| crystal | symmetry | system | method | remark | computed energy gap [eV] | experiment |
|---|---|---|---|---|---|---|
| LaRu2FeO6 | R3 | - | DFT-HSE06 | doubtful | 0.00 | - |
| PbNb2S6 | P-31m | - | DFT-HSE06 | - | 0.46 | - |
| Zr5S2Se4Te4 | P3m1 | - | HSE06+D3(BJ) | - | 0.00 | - |
| Cd2ZnC10N4O8H14Cl4 | P-1 | - | r²SCAN+rVV10 | - | 2.89 | - |
| BaRhSi | P2_13 | - | DFT-PBEsol | - | 0.00 | - |
| Ni2In-type SrF2 | P63/mmc | - | DFT-HSE06 | - | 8.14 | - |
| HfRhP | Pnma | biaxial ε∥ = +3%, (001) plane | TM | - | 0.00 | - |
| Au5Cu3 | I4mm | at 8 GPa | DFT-HSE06 | - | 0.00 | - |
| HgCl2 (mercury(II) chloride) | P-3m1 | - | TASK | - | 3.52 | HgCl2 (Pnma): band gap = 4.4 eV |
| NbMo2S4Se2 | P3m1 | - | HSE06+D3(BJ) | - | 0.00 | - |
| Ba2Mg3Sb2O2 | I4/mmm | - | GW (G₀W₀@r²SCAN) | - | 1.80 | - |
| MnPd2Pt9 | P4/mmm | - | HSE03 | - | 0.00 | - |
| C3H3BrN2O3 | P2_1/m | - | CAM-B3LYP | - | 7.30 | - |
| Ag3CuS2 | I4_1/a | biaxial ε∥ = -0.8%, (001) plane | DFT-r2SCAN | - | 1.32 | unstrained Ag3CuS2 (tetragonal, I41/amd): band gap = 1.05 eV (298 K, direct, approximate value) |
| Ti3IrN | Pm-3m | - | DFT-PBEsol | - | 0.00 | - |
| Cd5Zn2Se2Te5 | R3m | - | DFT-HSE06 | - | 1.07 | - |
| CeYLi4In2 | P4/mmm | in the CeYAg4In2 lattice | DFT-PBEsol | - | 0.00 | - |
| Y2Au3Si | Pmm2 | - | DFT-r2SCAN | - | 0.00 | - |
| Cd3Mg3S2Se4 | P3m1 | - | M11 | - | 6.78 | - |
| Rb2KAu3Bi2 | R-3m | [0001]–[11-20] shear strain: +3% | WC | - | 1.05 | - |
| InSbSSe2 | P3m1 | uniaxial [11-20] strain of -0.5% | DFT (LDA) | - | 0.16 | - |
| Au2CoGeS4 | Pmn2_1 | magnetic ordering: ferromagnetic | DFT-r2SCAN | - | 0.21 | - |
| Ge2Te5 | C2/m | - | DFT-HSE06 | - | 0.71 | - |
| TaCoNi2 | Amm2 | biaxial ε∥ = +1.5%, (001) plane | WC | - | 0.00 | - |